Calculated properties

A neutral Nb-on-Se antisite (Nb(Se)) in WNbS3Se (P3m1) (+2% biaxial strain in the (0001) plane, 24-atom supercell) was studied in LDA, where its average DOS within approximately ±0.4 eV of the Fermi level equals 0.321 states/eV per atom.